Calculated properties

## wurtzite Al₀.₇₅Y₀.₂₅N(0001) sandwiched between short-circuited Co(0001) electrodes, t = 8 cation layers, cation-ordered alloy (minority species in zigzag chains), Co (hcp) lattice-matched to the film by straining the metal, abrupt monodomain model
r2SCAN+rVV10 results
remark: not checked against measurements
out-of-plane polarization in the film's middle as a share of the bulk's: 101 %

## reaction RuF₅* + H* → RuF₄* + HF* on Ru(0001) precovered with 11.8 H per nm², slab cell with a surface area of 1.02 nm²
optB88-vdW//rev-vdW-DF2 results
remark: the same calculation in rev-vdW-DF2 missed its lab check on clean surfaces' barriers; only an estimate, as no saddle converged; the clean surface's value is doubtful
energy of the transition state less that on the clean surface, both relative to the gas: 1.57 eV

## beta-Si₃N₄, substitutional technetium impurity at the silicon site, charge -2, spin 1/2, about C1 symmetry, nucleus: N with 2 Si at 1.64 Å and 1 Tc at 2.05 Å, 2.05 Å from the atom with the most spin
PBEsol on HSE06 geometries results
remark: the sign means little, as η is near 1
quadrupole coupling eQVzz/h of ¹⁴N: -1.09 MHz

## CuAl₂ (I4/mcm), Ru_Cu-O_i pair, theta-phase crystal structure, 96 atomic sites per supercell
r2SCAN results
Ru-O distance (in the most stable configuration found): 3.82 Å

## BPSG oxide with atomic ratios B/Si = 3/14 and P/Si = 2/14 (simulation cell Si₂₈B₆P₄O₇₅), reaction Si-O + HCl → Si-Cl + H-O of one molecule with one Si-O bond, one 1.6 Å bond screened for low product energy, nearest neighbours 4 O for the attacked Si and 1 B plus 1 Si for the leaving O, whose bond angle is 140°
PBE0-D3(BJ) on r2SCAN+rVV10 geometries results
remark: the same calculation in r2SCAN+rVV10 missed its lab check on reaction energies; the glass is a bond-switching model
reaction energy (from the free gas and the empty glass, negative if favourable): -0.27 eV

## cyclo[C(CH3)CH2CH2CH2CH] adsorbed on Si-terminated HfSi(210) (axes b < c < a)
detailed balance with unit sticking on rev-vdW-DF2 results
remark: this method missed its lab check on binding energies
log10 of the desorption rate constant in s⁻¹ (200 °C): 7.7
log10 of the desorption rate constant in s⁻¹ (300 °C): 9.3
log10 of the desorption rate constant in s⁻¹ (400 °C): 10.3

## missing O atom near the interface of a HfO₂ film on Ge(001), 2.4 Å into the amorphous HfO2 from interface 1, the upper (001) face of Ge against HfO2, total charge +1, reaction: H in the O vacancy → the vacancy + H on a nearby anion
r2SCAN + harmonic transition-state theory results
remark: one path at one site in one model; more than one step, with one saddle converged; only H's modes are counted; no tunnelling; not checked against measurements
kinetic isotope effect on the forward rate, hydrogen over deuterium (at 125 °C): 1.9
kinetic isotope effect on the forward rate, hydrogen over deuterium (at 400 °C): 1.6
kinetic isotope effect on the reverse rate, hydrogen over deuterium (at 125 °C): 4.8
kinetic isotope effect on the reverse rate, hydrogen over deuterium (at 400 °C): 2.7

## subsurface interstitial B under the Mo(111) surface, 1.9 B atoms/nm², most stable site up to 2.15 Å deep
rev-vdW-DF2 results
remark: a host atom moved far off its site
largest displacement of a host atom: 1.21 Å
strain energy of the host lattice: 2.15 eV

## wurtzite AlN with Mg on 16.7% of the cation sites and Ti on 16.7% of the cation sites, (0001) film at +2% biaxial strain, one quasi-random Al32Mg8Ti8N48 cell, lowest unconstrained path found for polarization reversal in 48 formula units
HSE06 on r2SCAN+rVV10 geometries results
calculated band gap (at the transition state): 2.73 eV

## gaseous TiH(vinyl)3, name: hydridotrivinyltitanium
binary-encounter-Bethe (BEB) theory on G0W0 levels//ωB97X-D3(BJ) results
remark: not checked against measurements
electron-impact ionization rate coefficient (Maxwellian electrons, kT = 2 eV): 8.7e-16 m³/s
electron-impact ionization rate coefficient (Maxwellian electrons, kT = 3 eV): 6.2e-15 m³/s
electron-impact ionization rate coefficient (Maxwellian electrons, kT = 5 eV): 3.5e-14 m³/s
electron-impact ionization rate coefficient (Maxwellian electrons, kT = 10 eV): 1.6e-13 m³/s

## gaseous In(allyl)Me, name: (allyl)(methyl)indium
binary-encounter-Bethe (BEB) theory on G0W0 levels//ωB97X-D3(BJ) results
remark: not checked against measurements
electron-impact ionization rate coefficient (Maxwellian electrons, kT = 2 eV): 1.1e-15 m³/s
electron-impact ionization rate coefficient (Maxwellian electrons, kT = 3 eV): 6.1e-15 m³/s
electron-impact ionization rate coefficient (Maxwellian electrons, kT = 5 eV): 3e-14 m³/s
electron-impact ionization rate coefficient (Maxwellian electrons, kT = 10 eV): 1.3e-13 m³/s

## reaction Zr(N(CH3)2)(Cp)* → Zr(N(CH3)2)* + (Cp)* on Al-terminated D023-ZrAl3(110)
harmonic transition-state theory on rev-vdW-DF2 results
remark: this method missed its lab check on barriers
log10 of the forward rate constant in s⁻¹ (200 °C): -9.1
log10 of the forward rate constant in s⁻¹ (300 °C): -4.9
log10 of the forward rate constant in s⁻¹ (400 °C): -2.0
log10 of the backward rate constant in s⁻¹ (300 °C, per site at unit coverages): 7.6

## V_O near the SiO₂/Si₀.₅Ge₀.₅(001) interface, Si₀.₅Ge₀.₅ strained to Si, 0.1 Å into the amorphous SiO2 from interface 1, total charge +1, reaction: among the atoms of Si-H-Si, a step that breaks Si-H and forms Si-Si and O-H
r2SCAN + transition-state theory with a kT/h prefactor results
remark: one path at one site in one model; a more direct path may be much lower; more than one step, with one saddle converged; not checked against measurements
log10 of the zero-point-corrected forward rate per second (at 125 °C): -9.6
log10 of the zero-point-corrected forward rate per second (at 400 °C): -0.2
log10 of the zero-point-corrected reverse rate per second (at 125 °C): 2.3
log10 of the zero-point-corrected reverse rate per second (at 400 °C): 6.9

## amorphous indium gallium oxide with an atomic In:Ga ratio of 1:1, O atom (bonded to 3 In and 1 Ga; 2.65 Å from the defect) at an O vacancy with one H 3.2 Å away (charge -1; as H on metal; the missing O was bonded to 3 In and 1 Ga; the metals nearest to the vacant site are Ga at 1.7 Å, In at 1.8 Å, In at 2.5 Å, Ga at 3.6 Å and Ga at 3.7 Å)
HSE06 on r2SCAN geometries results
remark: such values missed their lab check; a learned potential made the glass; metals trap two of the electrons, and in HSE06 such forms are almost never as stable as charge +1
quadrupole coupling C_Q of ¹⁷O: -2.06 MHz

## amorphous indium zinc oxide with an atomic In:Zn ratio of 5:1, O atom (bonded to 3 In; 3.33 Å from the defect) at interstitial H (charge -1; as H on metal; nearest metals In at 1.9 Å, In at 2.0 Å, In at 2.8 Å, Zn at 3.0 Å and In at 3.2 Å)
HSE06 on r2SCAN geometries results
remark: such values missed their lab check; a learned potential made the glass; usually not the lowest form at this charge; includes a lasting rearrangement of the glass
quadrupole coupling C_Q of ¹⁷O: 5.21 MHz

## a 6-atom Sn cluster on bare ZrN(100), lowest flat-lying form
r2SCAN+rVV10 results
remark: the flat form isn't level
shortest Sn-Sn distance within the cluster: 2.86 Å
shortest distance to a surface N atom: 2.33 Å
net Bader charge on the cluster: -1.63 e
net Hirshfeld spin moment on the cluster: 0.0 μB
adhesion energy against the free cluster frozen in this shape (positive if bound): 11.33 eV

## a-InGaZnO (In:Ga:Zn = 2:1:1), Ga atom (with a share of the trapped electrons; neighbours O at 1.85, 1.87 and 1.90 Å; nearest metal In at 2.80 Å; 1.52 Å from the defect) at an O vacancy with one H 2.1 Å away (charge -1; as H on metal; the missing O was bonded to 2 In and 1 Ga; the metals nearest to the vacant site are Ga at 1.5 Å, In at 1.7 Å, In at 2.3 Å, Ga at 3.8 Å and In at 3.9 Å)
HSE06 ΔSCF on r2SCAN geometries results
remark: not checked against measurements; a learned potential made the glass; metals trap two of the electrons, and in HSE06 such forms are almost never as stable as charge +1; without the cell's charged background, about 0.2 eV higher per unit of positive charge
core-level Ga 2p binding-energy shift (relative to its element's mean in the defect-free film): -0.29 eV

## reaction Rh(MeCp)(chd)* → Rh(chd)* + (MeCp)* on Rh(111) precovered with 7.6 O per nm², 1.57 nm² cell, chd: 1,3-cyclohexadiene
rev-vdW-DF2 results
remark: this method missed its lab check on clean surfaces' barriers; the layer has a lower arrangement that the search missed; the search may have missed a lower arrangement of the layer; any barrier to entering the layer is left out
energy of the transition state relative to the gas-phase reactant: -0.05 eV

## gas-phase dissociation CoCp(CO)(SMe2) → Co(CO)(SMe2) + Cp
ωB97M-V//ωB97X-D3(BJ) results
remark: not checked against measurements; the double hybrid and the other functionals disagree; a ground state's spin is unsure
bond dissociation energy at 0 K: 3.05 eV

## amorphous gallium zinc oxide with an atomic Ga:Zn ratio of 1:1, Ga atom (bonded to 4 O; 2.16 Å from the defect) at an O vacancy (charge +2; the missing O was bonded to 2 Ga and 1 Zn; nearest metals Zn at 1.6 Å, Ga at 2.2 Å, Ga at 2.6 Å, Zn at 3.2 Å and Ga at 3.3 Å)
LAK on r2SCAN geometries results
remark: such values missed their lab check; a learned potential made the glass; includes a lasting rearrangement of the glass
quadrupole coupling C_Q of ⁷¹Ga: 21.1 MHz

## antiparallel bilayer of CdI2-type ZnBr2 on SnS2 sliding from AbC AcB to AbC BaC stacking, stacking listed bottom to top, anions in uppercase, layers strained to a common in-plane lattice constant
optB86b-vdW results
remark: not checked against measurements; sensitive to the choice of valence shells
interlayer binding energy (in AbC AcB stacking): 18.16 meV/Å²
sliding barrier (out of AbC AcB stacking): 14.59 meV per unit cell
sliding barrier per area (out of AbC AcB stacking): 1.235 meV/Å²
sliding barrier (out of AbC BaC stacking): 12.87 meV per unit cell
peak interlayer shear stress (out of AbC AcB stacking): 287 MPa

## a-InGaZnO (In:Ga:Zn = 2:3:1), O atom (bonded to 1 In and 2 Ga; to 1 In and 2 Zn without the defect; 2.78 Å from the defect) at interstitial H (charge -1; as H on metal; nearest metals Zn at 1.6 Å, Zn at 1.8 Å, In at 2.6 Å, Ga at 3.1 Å and Ga at 3.4 Å)
HSE06 on r2SCAN geometries results
remark: such values missed their lab check; a learned potential made the glass; usually not the lowest form at this charge; includes a lasting rearrangement of the glass
quadrupole coupling C_Q of ¹⁷O: 6.22 MHz

## Y substituted at the Ti position in non-crystalline TiB₂, unweighted average over sites
PBEsol on r2SCAN geometries results
remark: not checked against measurements; a learned potential made the glass; some hops end in hardly any well; sites were chosen for an easy hop of the host's atom
barrier to hop into a neighbouring Ti vacancy: 1.05 eV

## Ni₂Si (Pnma), freestanding 1.23 nm thick membrane with (100) surface orientation, made, 30-atomic-layer slab with two Ni-terminated surfaces, each cleaved 0.63 Å above the underlying Ni layer
r2SCAN results
density of states at the Fermi level: 0.489 states/(eV atom)